DFT results

[PBE0-D3(BJ)//ωB97X-D3(BJ)] the gas-phase dissociative electron attachment e⁻ + GaH2(SiMe3) → GaH2 + SiMe3⁻ (remark: not checked against measurements): 0 K thermochemical limit for the reaction = 2.14 eV
[DFT-LDA] O-deficient, Mg-doped monoclinic HfO2 (P21/c), 3.12% of cation sites holding Mg and 1.56% of O sites empty for charge neutrality, epitaxially strained to the (001) plane of the polar phase at +1% biaxial strain, in its own lowest-energy orientation, single Hf31MgO63 SQS (remark: not checked against measurements): calculated band gap (counting any defect levels) = 3.96 eV
[binary-encounter-Bethe (BEB) theory on Hartree-Fock orbitals with an ωB97M-V threshold] gaseous AlMe2(OAc), name: (acetato)dimethylaluminium (remark: not checked against measurements): electron-impact total ionization cross section (TICS) at 70 eV = 15.0 Å², electron-impact total ionization cross section (TICS) at 100 eV = 14.8 Å², electron-impact total ionization cross section (TICS) at 200 eV = 12.0 Å², electron-impact total ionization cross section (TICS) at 500 eV = 7.15 Å², electron-impact total ionization cross section (TICS) at 1000 eV = 4.36 Å²
[ωB97M-V//ωB97X-D3(BJ)] gaseous Hf(MeCp), name: (methylcyclopentadienyl)hafnium (remark: not checked against measurements; a ground state's spin is unsure; spin-contaminated): first adiabatic ionization energy = 5.87 eV
[DFT (PBEsol)] α-quartz germania, complex of a substitutional N impurity at the O site and an O vacancy (N_O–V_O), in the most stable geometry along its diffusion pathway (remark: a rival form or path lies close; depends on the cell's size; not checked against measurements): relaxation volume in charge state -1 with the Fermi level at the valence band maximum = -12.0 Å^3, relaxation volume at charge -1, Fermi level at the bottom of the conduction band = -17.0 Å^3
[RPBE on rescaled rev-vdW-DF2 geometries] Co/Si-terminated (110) face of CoSi2 with one iodine atom substituted at a top-layer cobalt site, I moves off-site on relaxation (remark: the same calculation in rev-vdW-DF2 missed its lab check on pure metals): substitutional defect formation energy E_f (I source: gaseous HI − ½ H2, Co sink: ferromagnetic solid Co) = 0.43 eV, segregation energy ΔE_seg referenced to a like site 3.8 Å beneath the surface (negative values favour this site) = -4.87 eV
[r2SCAN meta-GGA] a-In–Ga–Zn–O with cation ratio In:Ga:Zn = 3:1:2, O atom (bonded to 3 In and 1 Ga at 1.90 to 2.38 Å), no defects, quench #2 (remark: such values missed their lab check; a learned potential made the glass; the sign means little, as η is near 1): C_Q(¹⁷O) = -3.25 MHz, ηQ = 0.93
[r2SCAN+rVV10] Si0.5Ge0.5(100)-(2×1), with one Cl on each dimer atom, etch step (*Si)2GeCl2 + Cl2(g) → (*Si)GeCl3 + *SiCl (Cl2 breaking the Ge-Si back bond; once the site has reacted with 1 Cl2), at a site where one Ge atom starts bonded to Cl at 2.14, Cl at 2.24, Si at 2.37, Si at 2.46 Å, 1.22 nm² cell (remark: this method missed its lab check on barriers; a lower path may exist; includes the strain of a crowded layer; one random arrangement of the alloy): intrinsic barrier from the adsorbed state = 0.57 eV, energy of the TS referenced to the separated reactants = 0.36 eV, reverse activation barrier, Ea,rev = 2.87 eV, overall barrier (largest rise from any state to a later one) = 0.57 eV
[scalar-relativistic MP2] rubidium–mercury neutral-atom pair in isolation, lowest electronic state found, classical scattering, repulsive part of the potential, vs. center-of-mass energy (remark: not checked against measurements): transport cross section at 100 eV = 5.41 Å², transport cross section at 300 eV = 3.44 Å², transport cross section at 1000 eV = 1.97 Å², transport cross section at 3000 eV = 1.08 Å²
[r2SCAN meta-GGA] Co (cobalt) (space group P63/mmc), [2-1-10] tensile test at a constant confining pressure of 8 GPa, other stresses relaxed, stress and strain measured from the hydrostatically compressed state: true stress σ at a tensile strain of 4.1% = 5.05 GPa, true stress σ at a tensile strain of 4.4% = 4.63 GPa
[DFT (PBEsol)] Mo (molybdenum) (space group Im-3m), randomly distributed Si_Mo substitutional defects, N_defects/N_sites = 12.0/100: typical Si–Si NN distance = 3.02 Å, typical separation of Si from its nearest Mo neighbour = 2.64 Å, typical Mo–Mo NN distance = 2.65 Å
[ωB97M-V/SMD//B3LYP-D4] silicon nitride wet-etch step in which H2O cleaves the Si-N bond of the model cluster Si(NH2)3-NHSiF3 in aqueous solution, microsolvated by 3 additional waters, in pure water, associative channel (remark: this method missed its lab check; probably overstates the barrier, as another protonated group would leave first; ωB97M-V's Si-N barriers are far below those from measured etch rates): activation free energy at 25 °C (largest rise from the reactants or any earlier minimum, on or off the pathway) = 90.7 kJ mol⁻¹, log10(k_Eyring/s⁻¹) per bond at 25 °C in pure water = -3.1
[r2SCAN meta-GGA] a-In–Ga–Zn–O with cation ratio In:Ga:Zn = 3:1:1, O atom (bonded to 4 In; 3.78 Å from the defect) at interstitial H (charge -1; as H on metal; nearest metals In at 1.8 Å, Zn at 1.9 Å, Ga at 2.7 Å, In at 2.9 Å and In at 3.3 Å) (remark: such values missed their lab check; a learned potential made the glass; usually not the lowest form at this charge): C_Q(¹⁷O) = -1.69 MHz, ηQ = 0.84
[RPBE-D3//r2SCAN+rVV10] H2O2 on H-terminated Si(111), all top-layer Si dangling bonds capped by H, undissociated, 0.87 molecules/nm² (remark: not checked against measurements; at best metastable, as a reacted form is lower in r2SCAN+rVV10): binding energy to the surface (negative if bound) = -0.13 eV
[PBEsol ΔSCF on r2SCAN+rVV10 geometries] Ru(0001) with 1 ML of H in fcc sites, F atom (in HF, which has no bond to the surface; bonded to H) of reacted XeF2 (split into Xe (with no bond to the surface), F (on Ru) and HF (with H from the slab, with no bond to the surface)), at a coverage of 0.99/nm² (remark: its lab check passed, but had no case like this; other products may be lower): F 1s XPS peak position on a Fermi-referenced binding-energy scale calibrated with one measured line = 685.61 eV
[r2SCAN ΔSCF] amorphous GaZnO_x (Ga/Zn = 1/5), O atom (of a hydroxyl; neighbours Ga at 1.89 Å (which has 4 O), Zn at 1.96 Å (4 O); H at 0.988 Å; 0.99 Å from the defect) at interstitial H (charge +1; as a hydroxyl; nearest metals Ga at 2.3 Å, Zn at 2.6 Å, Ga at 2.7 Å, Zn at 2.9 Å and Zn at 3.1 Å) (remark: a learned potential made the glass; without the cell's charged background, about 0.2 eV higher per unit of positive charge): O 1s chemical shift in binding energy, referenced to the average of all O sites in the defect-free film = 1.07 eV